Simulation summary

Formula & Symmetry & System & Functional & Remark & Result \\
\hline
C & No. 227 & NV center, charge -2, spin 1/2, about Cs symmetry, nucleus: N with 3 C at 1.46 Å, part of the defect, 2.73 Å from the atom with the most spin & DFT-HSE06 & - & isotropic part of the nitrogen-14 hyperfine tensor -2.59 MHz; b(¹⁴N) in A∥ = a + 2b -0.17 MHz; C$_{Q}$(¹⁴N) -7.44 MHz; asymmetry parameter η 0.01; atomic spin population (Voronoi partitioning) 0.005 electrons; PAW-sphere s spin population of the atom -0.001 electrons \\
CHCHCCH adsorbed on Al-terminated θ-CuAl2(001) & - & - & rev-vdW-DF2 & - & Bader charge on the adsorbate (net) -2.48 e; ΔΦ$_{ads}$ at an area of 1.46 nm² per adsorbate -0.01 eV; highest harmonic vibrational frequency of the adsorbate 3009 cm⁻¹ \\
bare Ru(0001) & - & bis(diethylamino)silane adsorbed, 1.57 nm² cell & r²SCAN+rVV10 & - & energy of molecular adsorption, with negative values meaning bound -1.57 eV \\
intermetallic La$_{4}$Pb$_{3}$ & No. 220 & r2SCAN-relaxed structure & LAK + Boltzmann transport with a constant mean free path & the same calculation in r2SCAN missed its lab check; its Fermi surface is small, so slight doping could change this greatly; it has a gap, or nearly one, in some functional, so may be no metal; the mean Hall coefficient's sign depends on the scattering that is assumed & low-field Hall coefficient R$_{0}$ at T = 295 K -202 ×10⁻¹⁰ m³/C \\
gas-phase dissociative attachment (e + GaH$_{2}$(NH$_{2}$) → NH$_{2}$⁻ + GaH$_{2}$) & - & - & ωB97M-V//ωB97X-D3(BJ) & not checked against measurements & thermochemical reaction threshold ΔE(0 K) 3.29 eV \\
V_O defect in the interface region of a-HfO$_{2}$ on a-InGa$_{3}$Zn$_{2}$O$_{8}$ & - & at a depth of 0.7 Å in amorphous InGa$_{3}$Zn$_{2}$O$_{8}$ from interface 2, with 1 Ga, 1 Hf and 1 Zn nearest neighbors, E$_{F}$ = E$_{VBM}$ of a-InGa$_{3}$Zn$_{2}$O$_{8}$, relative to molecular O$_{2}$ & HISS & one site in one model; not checked against measurements & E^f (q = +1) 1.84 eV; E^f (q = 0) 5.02 eV \\
zinc blende SiGe & - & H interstitial defect adjacent to a H interstitial defect, an ordered alloy, charge 0, C2v symmetry, local vibrational mode: the 3rd highest of 4, mainly a rattling of the whole H2 molecule & DFT-r2SCAN & - & KE(H)/KE(mode) for one of the defect's two H atoms 0.56; fractional contribution to the mode's kinetic energy from the defect's other hydrogen atom 0.41; angle between ⟨111⟩ and the displacement of one of the two H atoms in the defect 11 ° \\
amorphous Al$_{2}$O$_{3}$ film surface with an areal OH density of 7.2/nm² & - & reaction [C6H5S]* + Mo(CO)6 → [C6H5S]Mo(CO)5* + CO at a full inhibitor layer of benzenethiol (bound by PhSH + OH* → C6H5S* + H2O; 2.7 per nm²), cell footprint 1.11 nm², gas pressure set to 10 Pa & transition-state theory on HSE06-D3(BJ)//r²SCAN+rVV10 & not checked against measurements; from a constrained structure, not a true saddle; one patch of a glass that a learned potential made; the slab has a lower form; with estimated vibrations & log₁₀ of the net reaction rate per surface site (s⁻¹) at 150 °C, side reactions ignored -6.4; log₁₀ of the net reaction rate per surface site (s⁻¹) at 250 °C, side reactions ignored -5.2; log₁₀ of the net reaction rate per surface site (s⁻¹) at 350 °C, side reactions ignored -4.4 \\
intermetallic RhAl & No. 221 & hydrogen trapped by the rhodium vacancy, H with 1 Rh and 4 Al neighbors & DFT-r2SCAN & rough, from a coarse k-mesh & V$_{rel}$ -1.9 Å3 \\
an isolated pair of neutral V and Pb atoms & - & lowest electronic state found, spin-unrestricted & scalar-relativistic ωB97M-V & unlike r2SCAN's & net unpaired electron count at an internuclear distance of 2.4 Å 3 \\
amorphous InGaZnO4 & - & O atom (bonded to 3 In and 1 Ga; 3.59 Å from the defect) at interstitial H (charge -1; as a hydroxyl; nearest metals Ga at 2.7 Å, In at 2.8 Å, In at 2.8 Å, Zn at 2.9 Å and In at 2.9 Å) & DFT-r2SCAN & such values missed their lab check; a learned potential made the glass; it may ionize in a larger cell; metals trap two of the electrons, and in HSE06 such forms are almost never as stable as charge +1 & ¹⁷O NMR quadrupolar coupling parameter C_Q -2.26 MHz; electric field gradient asymmetry parameter 0.69 \\
subsurface S interstitial at the Al-terminated RuAl(100) surface & - & 1.4 × 10¹⁴ S atoms/cm², most stable position in the 2.15–4.3 Å depth range & rev-vdW-DF2 & - & maximum host-atom displacement 0.76 Å; energy penalty for host lattice deformation 3.56 eV \\